First-principles data

At the DFT (r2SCAN) level, AgGa14Al (P4/mmm, #123) shows an optical absorption per unit volume of a small spherical particle in water between 400 and 700 nm of 2.1 μm²/μm³ and an optical absorption per unit volume of a small spherical particle in water between 700 and 1350 nm of 0.65 μm²/μm³.

At the r2SCAN+rVV10 level, IrBi4 (R-3m, #166) shows an optical absorption per unit volume of a small spherical particle in water between 400 and 700 nm of 10 μm²/μm³ and an optical absorption per unit volume of a small spherical particle in water between 700 and 1350 nm of 3.8 μm²/μm³.

According to DFT (r2SCAN), LaPt2Ga5 (Immm) has an optical absorption per unit volume of a small spherical particle in water between 400 and 700 nm of 14 μm²/μm³ and an optical absorption per unit volume of a small spherical particle in water between 700 and 1350 nm of 4.8 μm²/μm³.

According to DFT (r2SCAN), ErIrSn (P-62m, #189) has an optical absorption per unit volume of a small spherical particle in water between 400 and 700 nm of 11 μm²/μm³ and an optical absorption per unit volume of a small spherical particle in water between 700 and 1350 nm of 7.3 μm²/μm³.

At the DFT (r2SCAN) level, Sr2Ni3GaGe4 (P-4m2, #115) shows an optical absorption per unit volume of a small spherical particle in water between 400 and 700 nm of 22 μm²/μm³ and an optical absorption per unit volume of a small spherical particle in water between 700 and 1350 nm of 7.2 μm²/μm³.

At the DFT (r2SCAN) level, TaNbIn (I4mm, #107) shows an optical absorption per unit volume of a small spherical particle in water between 400 and 700 nm of 11 μm²/μm³ and an optical absorption per unit volume of a small spherical particle in water between 700 and 1350 nm of 5.1 μm²/μm³.

At the DFT (r2SCAN) level, Ag2Zn3Al (C2/c) shows an optical absorption per unit volume of a small spherical particle in water between 400 and 700 nm of 9.3 μm²/μm³ and an optical absorption per unit volume of a small spherical particle in water between 700 and 1350 nm of 2.0 μm²/μm³.

According to DFT (r2SCAN), MgNi2Al9 (I41/amd, #141) has an optical absorption per unit volume of a small spherical particle in water between 400 and 700 nm of 9.9 μm²/μm³ and an optical absorption per unit volume of a small spherical particle in water between 700 and 1350 nm of 2.3 μm²/μm³.

At the DFT (r2SCAN) level, Ca2Ir3PdGe4 (P-4m2, #115) shows an optical absorption per unit volume of a small spherical particle in water between 400 and 700 nm of 26 μm²/μm³ and an optical absorption per unit volume of a small spherical particle in water between 700 and 1350 nm of 4.4 μm²/μm³.

According to DFT (r2SCAN), Ti2NbGe (P4/mmm, #123) has an optical absorption per unit volume of a small spherical particle in water between 400 and 700 nm of 12 μm²/μm³ and an optical absorption per unit volume of a small spherical particle in water between 700 and 1350 nm of 4.5 μm²/μm³.

According to DFT (r2SCAN), La2TaIr4Ge3 (P-4m2, #115) has an optical absorption per unit volume of a small spherical particle in water between 400 and 700 nm of 11 μm²/μm³ and an optical absorption per unit volume of a small spherical particle in water between 700 and 1350 nm of 5.7 μm²/μm³.

At the DFT (r2SCAN) level, Ta3Mo2 (I4/mmm, #139) shows an optical absorption per unit volume of a small spherical particle in water between 400 and 700 nm of 12 μm²/μm³ and an optical absorption per unit volume of a small spherical particle in water between 700 and 1350 nm of 5.2 μm²/μm³.

At the DFT (r2SCAN) level, La2Sc2Si2C (I4/mmm) shows an optical absorption per unit volume of a small spherical particle in water between 400 and 700 nm of 16 μm²/μm³ and an optical absorption per unit volume of a small spherical particle in water between 700 and 1350 nm of 4.6 μm²/μm³.

At the DFT (r2SCAN) level, RhPd2Bi (P4/mmm, #123) shows an optical absorption per unit volume of a small spherical particle in water between 400 and 700 nm of 10 μm²/μm³ and an optical absorption per unit volume of a small spherical particle in water between 700 and 1350 nm of 3.0 μm²/μm³.

At the DFT (r2SCAN) level, Mo4GaGeC2 (P-6m2, #187) shows an optical absorption per unit volume of a small spherical particle in water between 400 and 700 nm of 14 μm²/μm³ and an optical absorption per unit volume of a small spherical particle in water between 700 and 1350 nm of 4.5 μm²/μm³.

According to DFT (r2SCAN), Zr4Ru3Cu (Pmmm) has an optical absorption per unit volume of a small spherical particle in water between 400 and 700 nm of 13 μm²/μm³ and an optical absorption per unit volume of a small spherical particle in water between 700 and 1350 nm of 4.1 μm²/μm³.